| Compound | System | Theory | Remark | Result |
|---|---|---|---|---|
| dissociation of adsorbed HCOOH to adsorbed HCOO and H on Rh(211) with 1.7 preadsorbed acetylacetonate ligands per nm² | 1.78 nm² cell, acac: acetylacetonate | harmonic transition-state theory on optB88-vdW//rev-vdW-DF2 | the same calculation in rev-vdW-DF2 missed its lab check on clean surfaces' barriers; any barrier to entering the layer is left out | log10 of the reactive sticking coefficient at 300 °C, neglecting site blocking by the layer 0.0 |
| the reaction Sc(N(CH3)2)3* → Sc(N(CH3)2)2* + N(CH3)2* on Al/Sc-terminated Al3Sc(111) precovered with 3.4 N(CH3)2 per nm² | 2.03 nm² cell | harmonic transition-state theory on r2SCAN+rVV10//rev-vdW-DF2 | the same calculation in rev-vdW-DF2 missed its lab check on clean surfaces' barriers; the layer rearranges into a higher form than its reference, and a lower one may exist; may be too fast, as any rise to the separated fragments isn't counted | log10 of the reactive sticking coefficient at 300 °C, neglecting site blocking by the layer -6.4 |
| reaction Ru(C6H6)(chd)* → Ru(chd)* + C6H6* on Al-terminated RuAl(100) precovered with 6.2 CH3 per nm² | 1.61 nm² cell, chd: 1,3-cyclohexadiene | harmonic transition-state theory on RPBE//rev-vdW-DF2 | may be too fast, as any rise to the separated fragments isn't counted | log10 of the reactive sticking coefficient at 300 °C, neglecting site blocking by the layer -35.9 |
| decomposition of MoOCl₄* to MoOCl₃* + Cl* over silicon-terminated Mo₃Si(110) with preadsorbed hydrogen (14.8 atoms/nm²) | 1.35 nm² surface supercell | harmonic transition-state theory on rev-vdW-DF2 | this method missed its lab check on clean surfaces' barriers; the saddle has no imaginary mode on a rigid slab; the layer rearranges into a higher form than its reference, and a lower one may exist; any barrier to entering the layer is left out; may be too fast, as any rise to the separated fragments isn't counted | log10 of the reactive sticking coefficient at 300 °C, neglecting site blocking by the layer 0.0 |
| *MoO₂Br₂ → *MoOBr₂ + *O on NH*-precovered Mo(110), 10.7 NH* nm⁻² | 1.12 nm² surface supercell | harmonic transition-state theory on RPBE//rev-vdW-DF2 | the barrier may be far too high, as the path may not begin at the reactant's lowest pose; the layer rearranges into a higher form than its reference, and a lower one may exist; may be too fast, as any rise to the separated fragments isn't counted | log10 of the reactive sticking coefficient at 300 °C, neglecting site blocking by the layer -8.4 |
| reaction RuCp2* → Ru(cyclo[CCHCHCHCH])(Cp)* + H* on Ru(0001) precovered with 3.8 CO per nm² | 1.59 nm² surface supercell | harmonic transition-state theory on optB88-vdW//rev-vdW-DF2 | the same calculation in rev-vdW-DF2 missed its lab check on clean surfaces' barriers; any barrier to entering the layer is left out; may be too fast, as any rise to the separated fragments isn't counted | log10 of the reactive sticking coefficient at 300 °C, neglecting site blocking by the layer 0.0 |
| the reaction Ir(MeCp)(chd)* → Ir(cyclo[C(CH2)CHCHCHCH])(chd)* + H* on Ir(111) precovered with 5.6 CO per nm² | 1.61 nm² cell, chd: 1,3-cyclohexadiene | harmonic transition-state theory on optB88-vdW//rev-vdW-DF2 | the same calculation in rev-vdW-DF2 missed its lab check on clean surfaces' barriers; any barrier to entering the layer is left out; may be too fast, as any rise to the separated fragments isn't counted | log10 of the reactive sticking coefficient at 300 °C, neglecting site blocking by the layer -1.2 |
| reaction SiH3Cl* → SiH3* + Cl* on Si-terminated CoSi2(111) precovered with 2.7 Me-amd per nm² | 1.49 nm² cell, Me-amd: N,N'-dimethylacetamidinate | harmonic transition-state theory on rev-vdW-DF2 | this method missed its lab check on clean surfaces' barriers; the layer has a lower arrangement that the search missed; any barrier to entering the layer is left out; the saddle is mainly another motion than the bond's breaking | log10 of the reactive sticking coefficient at 300 °C, neglecting site blocking by the layer -6.6 |
| decomposition of SiH₂I₂* to SiHI₂* + H* over Ni/Si-terminated NiSi(111) in the presence of preadsorbed atomic chlorine (6.9 atoms/nm²) | 1.16 nm² surface supercell | harmonic transition-state theory on rev-vdW-DF2 | this method missed its lab check on clean surfaces' barriers | log10 of the reactive sticking coefficient at 300 °C, neglecting site blocking by the layer -7.3 |
| dissociation of adsorbed H₂O into adsorbed OH and adsorbed H on the Si-terminated (011) surface of IrSi (b < a < c setting) precovered with 15.3 Si per nm² | 1.57 nm² surface supercell | harmonic transition-state theory on RPBE//rev-vdW-DF2 | the layer is metastable | base-10 logarithm of the reactive sticking coefficient at 300 °C -3.4 |
| fragmentation of adsorbed Si₂H₆ into adsorbed SiH₃SiH₂ and one hydrogen adatom on the Si-terminated (111) face of C54 TiSi₂ precovered with iodine at an areal density of 5.9 atoms/nm² | 1.36 nm² surface supercell | harmonic transition-state theory on RPBE//rev-vdW-DF2 | the layer has a lower arrangement that the search missed; the surface itself rearranges; the layer rearranges into a higher form than its reference, and a lower one may exist; any barrier to entering the layer is left out | log10 of the reactive sticking coefficient at 300 °C, neglecting site blocking by the layer -16.4 |
| surface reaction Nb(CH₃)₃Cl₂(a) → Nb(CH₃)₃Cl(a) + Cl(a) on the Si termination of NbSi₂(101̄2) in the presence of 13.7 preadsorbed Si atoms per nm² | 1.53 nm² surface supercell | harmonic transition-state theory on r2SCAN+rVV10//rev-vdW-DF2 | the same calculation in rev-vdW-DF2 missed its lab check on clean surfaces' barriers; the layer has a lower arrangement that the search missed; the barrier may be too high, as the path starts above the reactants' lowest state; may be too fast, as any rise to the separated fragments isn't counted | base-10 logarithm of the reactive sticking coefficient at 300 °C -5.6 |
| RhCl(CO)₂* → Rh(CO)₂* + Cl* elementary reaction on Si-terminated MnP-type RhSi ((011) facet, axes b < a < c) with an H precoverage of 12.6 per nm² | 1.58 nm² surface supercell | harmonic transition-state theory on optB88-vdW//rev-vdW-DF2 | the same calculation in rev-vdW-DF2 missed its lab check on clean surfaces' barriers; the layer rearranges into a higher form than its reference, and a lower one may exist; may be too fast, as any rise to the separated fragments isn't counted | log10 of the reactive sticking coefficient at 300 °C, neglecting site blocking by the layer 0.0 |
| reaction HBr* → Br* + H* on Al-terminated Al₃Ta(110) precovered with 7.2 Br per nm² | 1.4 nm² surface supercell | harmonic transition-state theory on RPBE//rev-vdW-DF2 | the layer has a lower arrangement that the search missed; the surface itself rearranges; may include a further rebuilding of the surface; any barrier to entering the layer is left out; the saddle is mainly another motion than the bond's breaking | log10 of the reactive sticking coefficient at 300 °C, neglecting site blocking by the layer -11.0 |
| WOCl₄* → WCl₄* + O* on the Si-terminated tetragonal WSi₂(112) surface with 3.2 N(CH₃)₂/nm² preadsorbed | 1.24 nm² surface supercell | harmonic transition-state theory on RPBE//rev-vdW-DF2 | the barrier may be far too high, as the path may not begin at the reactant's lowest pose; the surface itself rearranges; the path may rise further; any barrier to entering the layer is left out; only an estimate, as no saddle converged; may be too fast, as any rise to the separated fragments isn't counted | log10 of the reactive sticking coefficient at 300 °C, neglecting site blocking by the layer -16.3 |
| reaction Sc(Me-amd)Cp2* → Sc(cyclo[CCHCHCHCH])(Me-amd)(Cp)* + H* on Sc/Si-terminated ScSi(010) (axes c < a < b) | Me-amd: N,N'-dimethylacetamidinate | harmonic transition-state theory on rev-vdW-DF2 | this method missed its lab check on barriers | base-10 logarithm of the reactive sticking coefficient at 300 °C 0.0 |
| reaction Mo(N(CH3)2)4* → Mo(CH3NCH2)(N(CH3)2)3* + H* on Si-terminated tetragonal MoSi2(112) precovered with 4.8 H per nm² | 1.65 nm² surface supercell | harmonic transition-state theory on optB88-vdW//rev-vdW-DF2 | the same calculation in rev-vdW-DF2 missed its lab check on clean surfaces' barriers; the surface itself rearranges; any barrier to entering the layer is left out; may be too fast, as any rise to the separated fragments isn't counted | log10 of the reactive sticking coefficient at 300 °C, neglecting site blocking by the layer 0.0 |
| reaction AlH3(N(CH3)3)* → AlH2(N(CH3)3)* + H* on Al/Rh-terminated RhAl(110) precovered with 11.9 F per nm² | 1.01 nm² surface supercell | harmonic transition-state theory on optB88-vdW//rev-vdW-DF2 | the same calculation in rev-vdW-DF2 missed its lab check on clean surfaces' barriers; the layer has a lower arrangement that the search missed; the saddle has no imaginary mode on a rigid slab; the surface itself rearranges; counts from the reactant's rearranged layer; may include a further rebuilding of the surface; any barrier to entering the layer is left out; the saddle is mainly another motion than the bond's breaking; may be too fast, as any rise to the separated fragments isn't counted | log10 of the reactive sticking coefficient at 300 °C, neglecting site blocking by the layer 0.0 |
| reaction Cu(P(CH3)3)(acac)* → Cu(P(CH3)3)* + acac* on Al-terminated θ-CuAl2(001) precovered with 15.9 Al per nm² | 1.83 nm² cell, acac: acetylacetonate | harmonic transition-state theory on RPBE//rev-vdW-DF2 | the saddle has no imaginary mode on a rigid slab; may be too fast, as any rise to the separated fragments isn't counted | base-10 logarithm of the reactive sticking coefficient at 300 °C -0.8 |
| reaction SiH3N(CH3)2* → N(CH3)2* + SiH3* on Ru/Si-terminated CsCl-type RuSi(110) precovered with 4.1 N(CH3)2 per nm² | 0.97 nm² surface supercell | harmonic transition-state theory on rev-vdW-DF2 | this method missed its lab check on clean surfaces' barriers; the saddle has no imaginary mode on a rigid slab; the surface itself rearranges; the layer rearranges into a higher form than its reference, and a lower one may exist; may be too fast, as any rise to the separated fragments isn't counted; further bonds break past the saddle | log10 of the reactive sticking coefficient at 300 °C, neglecting site blocking by the layer -14.4 |
| Al(CH₃)₂Cl* → Al(CH₃)Cl* + CH₃* on PF₃-precovered (3.2 nm⁻²) Al/Ni-terminated NiAl(110) | 0.94 nm² surface supercell | harmonic transition-state theory on RPBE//rev-vdW-DF2 | may be too fast, as any rise to the separated fragments isn't counted | log10 of the reactive sticking coefficient at 300 °C, neglecting site blocking by the layer -17.6 |
| the reaction Si2Cl6* → 2 SiCl3* on Si-terminated TaSi2(10-12) precovered with 7.9 Cl per nm² | 1.53 nm² cell | harmonic transition-state theory on optB88-vdW//rev-vdW-DF2 | the same calculation in rev-vdW-DF2 missed its lab check on clean surfaces' barriers; the barrier may be too high, as the path starts above the reactants' lowest state; the surface itself rearranges; counts from the reactant's rearranged layer; the top may be too high, as its layer is in a higher form than the reactant's; may include a further rebuilding of the surface; DFT didn't follow the whole path; may be too fast, as any rise to the separated fragments isn't counted | log10 of the reactive sticking coefficient at 300 °C, neglecting site blocking by the layer -23.9 |
| reaction TiCpCl3* → TiCpCl2* + Cl* on Al-terminated γ-TiAl(110) precovered with 3.7 CH3CH(CH2)CH3 per nm² | 1.37 nm² surface supercell | harmonic transition-state theory on optB88-vdW//rev-vdW-DF2 | the same calculation in rev-vdW-DF2 missed its lab check on clean surfaces' barriers; the barrier may be too high, as the path starts above the reactants' lowest state; the surface itself rearranges; the layer rearranges into a higher form than its reference, and a lower one may exist; may include a further rebuilding of the surface; may be too fast, as any rise to the separated fragments isn't counted | log10 of the reactive sticking coefficient at 300 °C, neglecting site blocking by the layer -4.7 |
| reaction SiH3N(CH3)2* → N(CH3)2* + SiH3* on Si-terminated PtSi(011) (axes b < a < c) precovered with 5.1 F per nm² | 1.58 nm² surface supercell | harmonic transition-state theory on optB88-vdW//rev-vdW-DF2 | the same calculation in rev-vdW-DF2 missed its lab check on clean surfaces' barriers; the surface itself rearranges; the layer rearranges into a higher form than its reference, and a lower one may exist; any barrier to entering the layer is left out; may be too fast, as any rise to the separated fragments isn't counted | log10 of the reactive sticking coefficient at 300 °C, neglecting site blocking by the layer -7.1 |